First-principles data

Q: What does r2SCAN give for the (11-20) surface of CaCuP (P63/mmc) (8.0 Å film)?
A: The mean nearest-neighbor separation is 2.446 Å, the film thickness measured between the outermost atomic centers is 5.984 Å and the shortest interatomic distance is 2.211 Å.

Task: estimate the PBEsol result for a (100)-oriented surface of FeCoNi (C2/m, #12) (18.1 Å film).
Answer: mean nearest-neighbor separation 2.448 Å, film thickness measured between the outermost atomic centers 16.12 Å and shortest interatomic distance 2.435 Å

Task: estimate the PBE result for a (110)-oriented surface of TiCo2Hg (Fm-3m, #225) (4.3 Å film).
Answer: mean nearest-neighbor separation 2.326 Å, film thickness measured between the outermost atomic centers 3.095 Å and shortest interatomic distance 2.209 Å

Task: estimate the PBEsol result for a (100)-oriented surface of ZrTiSi2 (Pmn21, #31) (3.7 Å film).
Answer: mean nearest-neighbor separation 2.504 Å, film thickness measured between the outermost atomic centers 2.087 Å and shortest interatomic distance 2.391 Å

Q: What does PBE give for a (010)-oriented surface of TaTiO4 (Cmmm, #65) (13.6 Å film)?
A: The mean nearest-neighbor separation is 1.978 Å, the film thickness measured between the outermost atomic centers is 12.98 Å and the shortest interatomic distance is 1.871 Å.

Q: What does PBE give for a (11-20)-oriented surface of MgScGaO4 (R3m, #160) (6.7 Å film)?
A: The mean nearest-neighbor separation is 1.940 Å, the film thickness measured between the outermost atomic centers is 5.308 Å and the shortest interatomic distance is 1.870 Å.

Task: estimate the PBEsol result for a (100)-oriented surface of hafnium disilicide (Fddd, #70) (5.0 Å film).
Answer: mean nearest-neighbor separation 2.505 Å, film thickness measured between the outermost atomic centers 3.619 Å and shortest interatomic distance 2.443 Å

Task: estimate the PBE+D3(BJ) result for an atomically thin sheet of gallium telluride (R3m, #160) (1 layer).
Answer: mean nearest-neighbor separation 2.565 Å, out-of-plane distance between the outermost atoms 5.019 Å and a-axis lattice constant 4.075 Å

Q: What does PBE give for a (100)-oriented surface of lutetium nickel borocarbide (I4/mmm, #139) (3.5 Å film)?
A: The mean nearest-neighbor separation is 1.807 Å, the film thickness measured between the outermost atomic centers is 2.037 Å and the shortest interatomic distance is 1.477 Å.

Q: What does PBE give for a (001)-oriented surface of technetium (Fm-3m, #225) (9.7 Å film)?
A: The mean nearest-neighbor separation is 2.650 Å, the film thickness measured between the outermost atomic centers is 7.520 Å and the shortest interatomic distance is 2.629 Å.

Q: What does PBE give for a (11-20)-oriented surface of MgCd4Se5 (R3m, #160) (6.5 Å film)?
A: The mean nearest-neighbor separation is 2.609 Å, the film thickness measured between the outermost atomic centers is 4.732 Å and the shortest interatomic distance is 2.530 Å.

Task: estimate the PBEsol result for a (110)-oriented surface of LiAsSe2 (C2/m, #12) (10.9 Å film).
Answer: mean nearest-neighbor separation 2.461 Å, film thickness measured between the outermost atomic centers 8.429 Å and shortest interatomic distance 2.338 Å

Task: estimate the r2SCAN result for a (100)-oriented surface of scandium oxide (C2/m, #12) (16.9 Å film).
Answer: mean nearest-neighbor separation 2.038 Å, film thickness measured between the outermost atomic centers 15.58 Å and shortest interatomic distance 1.990 Å

Task: estimate the PBEsol result for the (100) surface of Cd2HgF6 (Immm) (3.8 Å film).
Answer: mean nearest-neighbor separation 2.256 Å, film thickness measured between the outermost atomic centers 2.103 Å and shortest interatomic distance 2.231 Å

Q: What does PBE give for a (100)-oriented surface of CaNi2Si2 (I4/mmm, #139) (4.0 Å film)?
A: The mean nearest-neighbor separation is 2.380 Å, the film thickness measured between the outermost atomic centers is 2.268 Å and the shortest interatomic distance is 2.274 Å.

Q: What does PBE+D3(BJ) give for an atomically thin sheet of InSbSTe2 (R3m, #160) (1 layer)?
A: The mean nearest-neighbor separation is 2.846 Å, the out-of-plane distance between the outermost atoms is 6.831 Å and the a-axis lattice constant is 4.144 Å.

Q: What does PBE give for a (001)-oriented surface of clinopyroxene magnesium metagermanate (C2/c, #15) (10.3 Å film)?
A: The mean nearest-neighbor separation is 1.807 Å, the film thickness measured between the outermost atomic centers is 9.094 Å and the shortest interatomic distance is 1.705 Å.

Task: estimate the PBE+D3(BJ) result for an atomically thin sheet of As2Si3O9 (P63/m, #176) (2 layers).
Answer: mean nearest-neighbor separation 1.659 Å, out-of-plane distance between the outermost atoms 9.138 Å and avg. interlayer spacing 4.705 Å

Q: What does PBEsol give for a (100)-oriented surface of PtPdSi (I-4m2, #119) (4.0 Å film)?
A: The mean nearest-neighbor separation is 2.402 Å, the film thickness measured between the outermost atomic centers is 2.117 Å and the shortest interatomic distance is 2.384 Å.

Q: What does PBE+D3(BJ) give for an atomically thin sheet of 1T-hafnium diselenide (P-3m1, #164) (3 layers)?
A: The mean nearest-neighbor separation is 2.668 Å, the out-of-plane distance between the outermost atoms is 15.34 Å and the avg. interlayer spacing is 6.088 Å.

Q: What does PBEsol give for a (110)-oriented surface of B1 magnesium oxide (4.5 Å film)?
A: The mean nearest-neighbor separation is 2.059 Å, the film thickness measured between the outermost atomic centers is 2.899 Å and the shortest interatomic distance is 2.039 Å.

Task: estimate the PBE result for the (10-10) surface of Ta2NbC3 (P-3m1) (5.5 Å film).
Answer: mean nearest-neighbor separation 2.047 Å, film thickness measured between the outermost atomic centers 4.313 Å and shortest interatomic distance 2.013 Å

Q: What does PBEsol give for a sheet of HfZrSn2Se8?
A: The mean nearest-neighbor separation is 2.675 Å, the out-of-plane distance between the outermost atoms is 3.178 Å, the a-axis lattice constant is 7.469 Å, the b-axis length is 13.25 Å, the mean interatomic distance between zirconium and its 6 nearest neighbouring atoms is 2.689 Å and the mean interatomic distance between hafnium and its 6 nearest neighbouring atoms is 2.672 Å.

Task: estimate the PBE+D3(BJ) result for an atomically thin sheet of MgZnAsCl (P3m1, #156) (1 layer).
Answer: mean nearest-neighbor separation 2.467 Å, out-of-plane distance between the outermost atoms 3.644 Å and a-axis lattice constant 4.110 Å